1. C substituting for O together with added F near the amorphous SiO2/amorphous InGaZnO4 interface (structural model 2), distance from interface 1 into the amorphous InGaZnO4: 6.6 Å: HSE06 (remark: one site in one model; includes a wider rearrangement of the stack; an unsure charge correction; not checked against measurements) defect passivation energy, F2 molecule reference, mid-gap Fermi level of amorphous InGaZnO4 (negative = energy released) -2.05 eV, DFT reaction energy of HF passivation with 1/2 H2 by-product, E_F at mid-gap in amorphous InGaZnO4 (negative values exothermic) 0.85 eV